Relaxed structures from a DFT study of Si on Ga's site at the perfect screw dislocation in GaAs (F-43m)

They can include metastable forms and reference structures, such as a clean host or a free molecule. Learned potentials proposed many of the starting structures, and made any amorphous part.

The defect in the dipole's cell (As288Ga287Si, charge +1), relaxed in r2SCAN:
576
Lattice="21.2493 -19.6576 2.0034 20.655 19.6576 -2.0062 0 0 16.0337" pbc="T T T"
Ga 30.107 10.231 -0.975
As 27.777 9.462 -0.758
Ga 13.838 6.885 -0.674
As 13.844 9.341 -0.744
As 25.464 6.184 -0.565
Ga 16.158 10.176 -0.595
Ga 23.124 10.262 -0.569
As 16.157 12.633 -0.56
Ga 25.431 13.557 -0.594
As 18.509 6.126 -0.504
Ga 20.819 6.967 -0.488
As 20.809 9.422 -0.53
As 23.114 12.719 -0.508
Ga 18.467 13.476 -0.472
Ga 18.538 3.673 -0.36
As 18.44 15.93 -0.326
Ga 20.743 16.786 -0.297
Ga 40.74 0.406 0.021
As 20.665 19.234 -0.034
Ga 5.791 0.48 0.111
Ga 29.98 0.577 0.246
As 25.707 -3.652 0.403
Ga 14.123 -2.956 0.383
Ga 28.004 -2.769 0.43
As 5.689 2.92 0.386
Ga 35.988 3.613 0.422
As 33.677 2.738 0.59
Ga 8.005 3.691 0.623
As 11.855 -3.885 0.693
As 8.009 6.158 0.738
As 30.402 -6.95 0.848
Ga 11.813 -6.3 0.772
Ga 31.287 6.955 0.9
As 10.335 9.393 0.991
As 31.292 9.411 0.979
As 9.461 -6.972 1.117
Ga 10.33 6.929 1.068
Ga 32.704 -6.169 1.223
As 28.942 6.25 1.216
Ga 12.667 10.158 1.214
As 32.691 -3.637 1.348
As 12.726 2.782 1.332
Ga 28.95 3.829 1.298
Ga 26.616 10.278 1.29
As 15.016 6.091 1.377
Ga 24.3 7.001 1.447
As 17.324 9.379 1.427
As 24.295 9.455 1.419
As 26.617 12.739 1.362
Ga 14.99 13.443 1.432
Ga 7.042 -2.77 1.527
Ga 15.029 3.632 1.522
As 21.989 6.158 1.524
Ga 17.331 6.922 1.477
Ga 19.637 10.218 1.476
As 19.626 12.673 1.527
Ga 21.937 13.515 1.522
As 4.739 -3.641 1.583
Ga 35.053 -2.905 1.606
As 26.66 2.911 1.578
As 10.712 -0.571 1.659
As 19.708 2.853 1.681
Ga 22.008 3.704 1.666
As 21.899 15.967 1.68
As 34.909 -0.467 1.881
Ga 12.946 0.366 1.919
Ga 26.595 0.447 1.899
As 17.502 -0.452 2.025
As 24.334 -0.393 1.983
Ga 2.288 0.439 2.002
Ga 19.793 0.407 1.971
Ga 37.238 0.385 1.995
As 6.958 -0.335 2.095
As 20.012 -16.803 2.289
Ga 22.316 -15.949 2.306
As 22.2 -3.69 2.293
Ga 17.571 -2.903 2.277
Ga 24.498 -2.829 2.336
As 22.288 -13.494 2.445
As 19.925 -6.986 2.445
As 15.271 -3.753 2.405
As 37.173 2.819 2.38
Ga 4.536 3.728 2.408
Ga 17.629 -12.741 2.489
Ga 24.601 -12.658 2.52
As 17.622 -10.284 2.542
Ga 19.936 -9.443 2.493
Ga 15.282 -6.206 2.539
Ga 22.234 -6.142 2.451
As 15.312 -13.582 2.585
As 24.601 -10.196 2.552
As 26.927 -6.889 2.618
Ga 10.613 -2.917 2.612
Ga 26.916 -9.355 2.686
As 29.344 -3.623 2.668
As 9.176 3.01 2.725
Ga 32.474 3.633 2.728
Ga 12.968 -9.478 2.757
As 12.971 -7.029 2.773
Ga 29.273 -6.125 2.819
Ga 30.009 0.577 2.842
As 32.476 6.097 2.829
Ga 30.112 10.247 3.036
Ga 9.077 0.604 3.068
As 11.523 6.104 3.141
As 33.927 -7.042 3.202
Ga 8.29 -6.102 3.186
As 30.135 2.976 3.246
Ga 11.525 3.635 3.233
Ga 13.84 6.914 3.34
Ga 27.779 7.01 3.273
As 13.832 9.378 3.271
As 27.783 9.464 3.268
As 8.315 -3.632 3.361
Si 31.577 -2.923 3.363
As 25.464 6.191 3.446
Ga 16.153 10.187 3.413
Ga 23.12 10.254 3.44
Ga 25.427 13.547 3.407
As 18.502 6.114 3.504
Ga 20.813 6.959 3.519
As 20.806 9.414 3.478
As 16.146 12.645 3.451
As 23.113 12.709 3.499
Ga 18.459 13.483 3.538
As 36.233 -3.758 3.573
Ga 3.546 -2.834 3.647
As 16.216 2.811 3.586
Ga 18.526 3.659 3.65
Ga 25.481 3.739 3.564
Ga 38.536 -2.901 3.698
As 23.181 2.892 3.688
As 18.427 15.939 3.689
Ga 20.731 16.792 3.718
As 38.461 -0.451 3.941
As 27.911 -0.336 3.875
As 3.388 -0.395 3.99
As 20.958 -0.421 4
Ga 16.262 0.372 3.968
Ga 23.232 0.445 3.97
Ga 33.919 0.356 4.025
Ga 40.756 0.405 3.998
As 20.638 19.24 3.992
As 13.936 -0.484 4.07
Ga 5.656 0.437 4.076
As 31.665 -0.621 4.239
As 23.483 -16.771 4.286
Ga 18.832 -15.995 4.324
As 18.739 -3.726 4.296
Ga 21.038 -2.87 4.267
Ga 18.763 -6.18 4.443
As 25.713 -3.639 4.391
Ga 14.079 -2.929 4.39
As 5.71 2.905 4.396
Ga 35.979 3.621 4.449
As 18.803 -13.54 4.471
As 25.761 -13.476 4.531
Ga 21.116 -12.696 4.458
As 21.108 -10.239 4.499
Ga 23.422 -9.399 4.539
As 16.455 -7.023 4.529
As 23.415 -6.94 4.479
Ga 28.012 -2.757 4.485
Ga 14.146 -12.766 4.636
Ga 16.458 -9.478 4.563
Ga 25.728 -6.099 4.575
As 33.665 2.764 4.63
Ga 28.074 -12.662 4.704
As 14.146 -10.314 4.71
As 28.073 -10.208 4.714
As 11.745 -3.665 4.679
Ga 7.998 3.828 4.684
Ga 11.76 -6.149 4.773
As 7.987 6.251 4.762
Ga 30.401 -9.451 4.949
As 30.405 -6.994 4.881
Ga 31.281 6.936 4.9
As 10.338 9.404 5.005
As 31.289 9.396 4.98
As 9.452 -6.948 5.135
Ga 10.334 6.945 5.077
Ga 32.747 -6.316 5.182
As 32.768 -3.874 5.241
As 28.963 6.153 5.229
Ga 12.659 10.19 5.249
Ga 28.955 3.687 5.342
Ga 26.603 10.289 5.296
As 12.72 2.733 5.371
As 15.011 6.074 5.382
As 17.322 9.376 5.431
As 24.29 9.451 5.429
As 26.6 12.74 5.374
Ga 7.062 -2.813 5.501
Ga 15.026 3.608 5.539
As 21.982 6.16 5.532
Ga 17.326 6.917 5.485
Ga 24.293 6.995 5.458
Ga 19.637 10.217 5.482
As 19.628 12.674 5.531
Ga 14.979 13.447 5.45
Ga 21.942 13.519 5.527
As 4.746 -3.657 5.584
Ga 35.084 -2.933 5.572
As 26.638 2.925 5.583
Ga 9.041 0.552 5.674
As 19.706 2.853 5.686
Ga 22.007 3.707 5.669
As 21.911 15.975 5.681
As 35.137 -0.497 5.925
Ga 19.776 0.404 5.947
Ga 26.738 0.49 5.861
As 17.496 -0.46 5.972
As 6.833 -0.392 6.026
As 24.438 -0.379 5.985
Ga 2.28 0.438 6.049
Ga 37.388 0.38 6.01
Ga 12.851 0.326 6.134
As 20.01 -16.807 6.292
Ga 22.313 -15.959 6.309
As 22.218 -3.681 6.304
Ga 17.561 -2.908 6.271
Ga 24.521 -2.82 6.342
As 15.263 -3.762 6.385
As 37.196 2.811 6.382
Ga 4.532 3.727 6.39
As 22.287 -13.505 6.451
Ga 17.628 -12.738 6.501
Ga 24.598 -12.666 6.529
Ga 19.937 -9.439 6.505
As 19.929 -6.982 6.457
Ga 15.278 -6.216 6.534
Ga 22.24 -6.137 6.462
As 15.311 -13.577 6.606
As 17.623 -10.281 6.555
As 24.587 -10.211 6.559
As 26.895 -6.934 6.619
As 29.213 -3.664 6.616
Ga 12.962 -9.485 6.73
Ga 26.905 -9.394 6.69
As 12.961 -7.03 6.719
As 9.171 2.866 6.657
Ga 29.21 -6.124 6.805
Ga 10.611 -3.018 6.826
Ga 32.427 3.641 6.781
As 32.46 6.103 6.843
As 31.648 -0.597 6.907
Ga 30.107 10.231 7.041
As 10.697 -0.593 7.084
As 11.507 6.098 7.144
Ga 8.268 -6.109 7.208
Ga 31.536 -3.01 7.174
Ga 11.48 3.635 7.209
Ga 27.772 7.016 7.243
As 33.904 -7.004 7.262
As 30.12 2.87 7.331
Ga 13.835 6.893 7.341
As 13.837 9.352 7.27
As 27.776 9.462 7.257
As 8.272 -3.653 7.402
Ga 16.153 10.18 7.421
Ga 23.123 10.262 7.448
Ga 25.43 13.557 7.423
As 18.508 6.127 7.514
As 25.464 6.183 7.45
Ga 20.818 6.967 7.53
As 20.808 9.423 7.488
As 16.148 12.638 7.457
As 23.113 12.719 7.51
Ga 18.46 13.477 7.544
As 36.196 -3.757 7.598
Ga 3.562 -2.827 7.649
As 16.239 2.819 7.603
Ga 25.476 3.73 7.597
Ga 38.506 -2.905 7.714
As 23.172 2.89 7.692
Ga 18.537 3.674 7.657
As 18.43 15.931 7.689
Ga 20.735 16.785 7.719
Ga 33.802 0.329 7.857
Ga 23.224 0.441 7.939
As 38.449 -0.46 8.013
As 3.487 -0.383 8.003
As 20.931 -0.418 7.99
As 27.783 -0.386 7.964
Ga 16.426 0.382 7.972
Ga 40.734 0.403 8.038
As 20.662 19.233 7.983
As 14.187 -0.506 8.058
Ga 5.791 0.481 8.129
As 23.475 -16.769 8.299
Ga 18.841 -15.988 8.333
As 18.725 -3.72 8.299
Ga 21.026 -2.867 8.266
Ga 29.991 0.559 8.306
Ga 18.753 -6.176 8.449
As 25.696 -3.657 8.412
Ga 14.124 -2.956 8.4
As 5.689 2.92 8.403
Ga 35.983 3.609 8.441
As 18.808 -13.538 8.479
As 25.763 -13.475 8.542
Ga 21.119 -12.697 8.463
As 21.107 -10.243 8.507
Ga 23.419 -9.404 8.548
As 16.442 -7.016 8.538
As 23.409 -6.949 8.49
Ga 28.001 -2.803 8.508
Ga 14.131 -12.749 8.649
Ga 16.448 -9.473 8.573
Ga 25.721 -6.112 8.582
As 33.674 2.732 8.61
Ga 8.004 3.692 8.64
Ga 28.07 -12.638 8.748
As 14.126 -10.287 8.718
As 28.074 -10.187 8.739
As 11.855 -3.885 8.71
Ga 11.813 -6.3 8.788
As 8.008 6.158 8.755
As 30.4 -6.955 8.871
Ga 31.286 6.955 8.916
Ga 30.405 -9.421 8.958
As 10.333 9.397 9.008
As 31.293 9.412 8.995
As 9.461 -6.972 9.134
Ga 10.328 6.934 9.085
Ga 32.705 -6.153 9.223
As 28.94 6.255 9.228
Ga 12.662 10.174 9.231
As 32.695 -3.67 9.31
As 12.727 2.783 9.35
Ga 28.943 3.836 9.301
Ga 26.616 10.278 9.305
As 15.014 6.098 9.393
As 17.32 9.383 9.443
As 24.295 9.456 9.435
As 26.617 12.739 9.378
Ga 14.978 13.451 9.448
Ga 7.041 -2.77 9.544
Ga 15.028 3.637 9.539
As 21.989 6.158 9.541
Ga 17.329 6.926 9.493
Ga 24.3 7.001 9.462
Ga 19.634 10.22 9.493
As 19.621 12.675 9.544
Ga 21.932 13.515 9.539
As 4.738 -3.641 9.602
Ga 35.027 -2.923 9.601
As 26.657 2.912 9.591
As 10.712 -0.57 9.677
As 19.708 2.853 9.698
Ga 22.009 3.703 9.681
As 21.893 15.968 9.697
As 34.892 -0.481 9.915
Ga 12.946 0.367 9.936
Ga 26.596 0.448 9.907
As 17.503 -0.452 10.041
As 24.334 -0.395 9.997
Ga 2.286 0.438 10.019
Ga 19.794 0.406 9.986
Ga 37.221 0.379 10.017
As 6.958 -0.334 10.113
As 20.008 -16.806 10.305
Ga 22.312 -15.953 10.323
As 22.193 -3.692 10.308
Ga 17.573 -2.903 10.293
Ga 24.489 -2.833 10.345
As 15.273 -3.753 10.421
As 37.17 2.817 10.397
Ga 4.535 3.729 10.425
As 22.284 -13.5 10.461
Ga 17.626 -12.744 10.506
Ga 24.595 -12.664 10.537
Ga 19.933 -9.445 10.51
As 19.921 -6.989 10.461
Ga 22.229 -6.145 10.467
As 15.309 -13.585 10.602
As 17.62 -10.286 10.559
As 24.591 -10.205 10.568
As 26.907 -6.908 10.631
Ga 15.282 -6.206 10.556
As 29.267 -3.631 10.637
Ga 10.613 -2.917 10.629
Ga 26.903 -9.365 10.703
As 9.176 3.011 10.742
Ga 32.478 3.64 10.749
Ga 12.968 -9.478 10.773
As 12.972 -7.029 10.789
Ga 29.234 -6.102 10.813
As 32.478 6.103 10.845
Ga 30.022 0.61 10.93
Ga 9.076 0.605 11.085
Ga 30.113 10.248 11.052
As 33.915 -7.03 11.222
Ga 8.29 -6.102 11.203
As 11.522 6.107 11.157
As 30.127 3.013 11.256
Ga 11.525 3.638 11.25
Ga 27.779 7.013 11.287
As 13.828 9.386 11.289
As 27.784 9.467 11.283
As 8.315 -3.632 11.378
Ga 31.559 -2.916 11.384
Ga 13.838 6.92 11.357
Ga 16.15 10.192 11.431
Ga 25.427 13.547 11.423
As 18.502 6.115 11.52
As 25.464 6.194 11.461
Ga 20.813 6.96 11.535
As 20.806 9.415 11.494
Ga 23.12 10.254 11.456
As 16.14 12.65 11.468
As 23.112 12.709 11.514
As 36.215 -3.752 11.587
As 16.216 2.812 11.602
Ga 25.48 3.742 11.576
Ga 18.453 13.486 11.556
Ga 38.519 -2.902 11.713
Ga 3.542 -2.835 11.665
As 23.181 2.893 11.704
Ga 18.526 3.659 11.666
As 18.417 15.941 11.707
Ga 20.723 16.793 11.736
As 27.903 -0.331 11.886
As 38.457 -0.451 11.958
As 3.387 -0.395 12.006
As 20.956 -0.421 12.015
Ga 16.263 0.373 11.984
Ga 23.229 0.446 11.981
Ga 40.751 0.405 12.014
As 20.638 19.241 12.007
As 13.937 -0.484 12.086
Ga 5.655 0.437 12.093
Ga 33.903 0.377 12.063
As 23.481 -16.772 12.303
Ga 18.829 -15.997 12.341
As 18.739 -3.726 12.314
Ga 21.037 -2.869 12.284
As 31.67 -0.567 12.32
As 25.685 -3.64 12.412
Ga 14.08 -2.928 12.406
As 5.71 2.906 12.413
As 18.802 -13.541 12.488
As 25.761 -13.475 12.547
Ga 21.115 -12.697 12.474
As 21.105 -10.24 12.517
As 16.455 -7.022 12.546
As 23.41 -6.942 12.497
Ga 18.763 -6.179 12.46
Ga 27.978 -2.762 12.455
Ga 35.989 3.638 12.466
Ga 16.459 -9.476 12.58
Ga 23.419 -9.401 12.555
Ga 25.722 -6.1 12.587
As 33.683 2.789 12.649
Ga 14.147 -12.761 12.653
Ga 28.075 -12.659 12.721
As 14.147 -10.311 12.726
As 28.075 -10.205 12.728
As 11.746 -3.664 12.695
Ga 7.998 3.83 12.7
Ga 11.761 -6.149 12.789
As 7.988 6.253 12.779
As 30.409 -6.971 12.879
Ga 31.284 6.941 12.916
Ga 30.399 -9.428 12.96
As 10.338 9.412 13.016
As 31.29 9.4 12.997
Ga 10.334 6.95 13.092
As 9.453 -6.947 13.151
Ga 32.757 -6.297 13.222
As 28.963 6.164 13.247
As 32.803 -3.88 13.319
Ga 12.661 10.186 13.278
Ga 26.604 10.288 13.313
As 12.72 2.733 13.387
Ga 28.952 3.701 13.358
As 15.011 6.074 13.396
As 17.322 9.377 13.446
As 24.291 9.451 13.446
As 26.6 12.739 13.39
Ga 7.061 -2.813 13.517
As 21.983 6.16 13.549
Ga 17.326 6.917 13.5
Ga 24.294 6.996 13.474
Ga 19.637 10.217 13.498
As 19.629 12.675 13.545
Ga 14.982 13.448 13.474
Ga 21.942 13.52 13.543
As 4.745 -3.658 13.599
Ga 35.072 -2.948 13.609
As 26.636 2.935 13.598
Ga 15.027 3.608 13.554
Ga 9.041 0.551 13.691
As 19.707 2.853 13.703
Ga 22.008 3.708 13.685
As 21.911 15.975 13.696
As 35.144 -0.499 13.94
Ga 26.724 0.5 13.856
As 17.497 -0.46 13.989
As 6.832 -0.392 14.042
As 24.431 -0.375 14.001
Ga 19.776 0.404 13.964
Ga 37.388 0.384 14.028
Ga 2.28 0.439 14.065
Ga 12.851 0.326 14.15
As 20.01 -16.806 14.309
Ga 22.313 -15.959 14.326
As 22.213 -3.679 14.328
Ga 17.561 -2.907 14.289
As 15.264 -3.761 14.402
Ga 24.513 -2.815 14.362
As 37.2 2.816 14.397
Ga 4.533 3.728 14.407
As 22.288 -13.504 14.468
Ga 17.634 -12.731 14.518
Ga 24.599 -12.664 14.546
Ga 19.94 -9.435 14.522
As 19.931 -6.979 14.476
Ga 22.243 -6.136 14.48
As 15.319 -13.564 14.623
As 17.627 -10.275 14.573
As 24.589 -10.209 14.575
As 26.898 -6.93 14.631
Ga 15.279 -6.215 14.551
As 29.222 -3.658 14.603
Ga 12.963 -9.482 14.747
Ga 26.907 -9.39 14.703
As 12.961 -7.028 14.736
As 9.171 2.865 14.673
Ga 29.214 -6.117 14.805
Ga 10.611 -3.018 14.842
Ga 32.441 3.651 14.788
As 31.65 -0.575 14.909
As 32.463 6.111 14.861
As 10.697 -0.593 15.1
Ga 8.269 -6.109 15.224
Ga 31.537 -2.992 15.186
Ga 11.48 3.634 15.225
As 11.508 6.098 15.159
As 33.91 -7.008 15.295
As 30.126 2.891 15.344
Ga 27.773 7.015 15.264
As 8.272 -3.653 15.418
As 36.199 -3.755 15.631
As 16.24 2.817 15.619
Ga 25.477 3.732 15.617
Ga 38.508 -2.903 15.742
Ga 3.562 -2.826 15.665
As 23.173 2.892 15.71
Ga 33.811 0.343 15.856
As 38.457 -0.456 16.027
As 3.487 -0.383 16.019
As 20.931 -0.416 16.009
As 27.769 -0.362 15.967
Ga 16.427 0.381 15.989
Ga 23.222 0.444 15.957
As 14.187 -0.506 16.074
As 23.476 -16.767 16.315
Ga 18.845 -15.984 16.35
As 18.725 -3.719 16.318
Ga 21.025 -2.864 16.289
As 18.813 -13.534 16.495
Ga 21.123 -12.693 16.48
As 21.112 -10.238 16.525
As 23.418 -6.943 16.509
Ga 18.754 -6.174 16.467
As 25.765 -13.472 16.559
Ga 16.45 -9.47 16.59
Ga 23.425 -9.399 16.565
As 16.443 -7.014 16.556
Ga 25.733 -6.109 16.598
Ga 14.135 -12.744 16.666
As 14.128 -10.282 16.735
Ga 28.072 -12.635 16.765
As 28.077 -10.182 16.754
Ga 30.41 -9.423 16.973
